Calculated properties

Nd2ScSi2 in P4/mbm was studied in r2SCAN (remark: 4f moments left out), where its total magnetic moment per atom equals 0.09 Bohr magnetons per atom.
Within r2SCAN, Ir2Si in Pnma is found to have a total magnetic moment per atom of 0.00 Bohr magnetons per atom.
Within r2SCAN, orthorhombic Be2 Cd1 Te3 in Cmc21, No. 36 is found to have a total magnetic moment per atom of 0.00 Bohr magnetons per atom.
chalcopyrite ZnSiAs2 was studied in r2SCAN, where its total magnetic moment per atom equals 0.00 Bohr magnetons per atom.
orthorhombic Fe4 Si2 Y1 in Pnnm, No. 58 was studied in r2SCAN, where its total magnetic moment per atom equals 1.31 Bohr magnetons per atom.
antiperovskite Sr3GeO in Pnma, No. 62 was studied in r2SCAN, where its total magnetic moment per atom equals 0.00 Bohr magnetons per atom.
monoclinic Ge1 Nb1 Te6 in C2/m, No. 12 was studied in r2SCAN, where its total magnetic moment per atom equals 0.00 Bohr magnetons per atom.
Within r2SCAN, rhombohedral ordered CdSe0.2S0.8 in R3m, No. 160 is found to have a total magnetic moment per atom of 0.00 Bohr magnetons per atom.
Within r²SCAN+rVV10, orthorhombic Mg1 S3 Zn2 in Cmc21, No. 36 is found to have a total magnetic moment per atom of 0.00 Bohr magnetons per atom.
Co3C in Pnma was studied in r2SCAN, where its total magnetic moment per atom equals 0.98 Bohr magnetons per atom.
Within r2SCAN, Ca2YNbO6 in P21/c is found to have a total magnetic moment per atom of 0.00 Bohr magnetons per atom.
Within r2SCAN, monoclinic Ba1 Bi2 O4 in C2/m, No. 12 is found to have a total magnetic moment per atom of 0.00 Bohr magnetons per atom.
Cu2TeCl in I-42d was studied in r²SCAN+rVV10, where its total magnetic moment per atom equals 0.00 Bohr magnetons per atom.
Within r2SCAN, tetragonal Ga1 Si1 Ta4 in I422, No. 97 is found to have a total magnetic moment per atom of 0.00 Bohr magnetons per atom.
Within r²SCAN+rVV10, MgS in F-43m is found to have a total magnetic moment per atom of 0.00 Bohr magnetons per atom.
monoclinic perovskite BiScO3 was studied in r2SCAN, where its total magnetic moment per atom equals 0.00 Bohr magnetons per atom.
orthorhombic Mn1 Si2 Tb1 in Cmcm, No. 63 was studied in r2SCAN (remark: 4f moments left out; the magnetic order is undecided), where its total magnetic moment per atom equals 0.00 Bohr magnetons per atom.
Within r2SCAN, Ba6ZrS8 in Fm-3m is found to have a total magnetic moment per atom of 0.00 Bohr magnetons per atom.
hexagonal As1 Ga1 O4 in P6222, No. 180 was studied in r2SCAN, where its total magnetic moment per atom equals 0.00 Bohr magnetons per atom.
Sn3Ge in P-4m2 was studied in r2SCAN, where its total magnetic moment per atom equals 0.00 Bohr magnetons per atom.
Within r2SCAN, trigonal Ag1 Bi2 Ni1 in P-3m1, No. 164 is found to have a total magnetic moment per atom of 0.00 Bohr magnetons per atom.
Within r2SCAN, Ti6GaC4 in Cmcm is found to have a total magnetic moment per atom of 0.00 Bohr magnetons per atom.
Within r2SCAN, beta-NaFeO2-type CdGeN2 is found to have a total magnetic moment per atom of 0.00 Bohr magnetons per atom.
Within r²SCAN+rVV10, monoclinic Ba6 Bi1 P3 in P21/m, No. 11 is found to have a total magnetic moment per atom of 0.00 Bohr magnetons per atom.
monoclinic Mg1 Ni1 Si2 in P21/m, No. 11 was studied in r2SCAN, where its total magnetic moment per atom equals 0.00 Bohr magnetons per atom.
palladosilicide (Pd2Si) was studied in r2SCAN, where its total magnetic moment per atom equals 0.00 Bohr magnetons per atom.
AlB2-type VB2 in P6/mmm was studied in r2SCAN, where its total magnetic moment per atom equals 0.00 Bohr magnetons per atom.
Within r2SCAN, V4C3 in Cmmm is found to have a total magnetic moment per atom of 0.00 Bohr magnetons per atom.
rock-salt TiC in Fm-3m was studied in r2SCAN, where its total magnetic moment per atom equals 0.00 Bohr magnetons per atom.
rhombohedral Ba3 O9 Y4 in R32, No. 155 was studied in r2SCAN, where its total magnetic moment per atom equals 0.00 Bohr magnetons per atom.
Within r2SCAN, orthorhombic Sc1 Se3 in Cmcm, No. 63 is found to have a total magnetic moment per atom of 0.00 Bohr magnetons per atom.
Within r2SCAN, orthorhombic Ga4 Sc3 in Immm, No. 71 (remark: the magnetic order is undecided) is found to have a total magnetic moment per atom of 0.00 Bohr magnetons per atom.